{"formula": "hexagonal Na₃Nb₃O₆(BO₃)₂", "sg": "No. 189", "xc": "r2SCAN", "cell volume per atom [Å³/atom]": 12.7}